Calculated properties

| formula | symmetry | functional | calculated band gap [eV] |
|---|---|---|---|
| K2Sc2As2O | I4/mmm | HSE | 0.6 |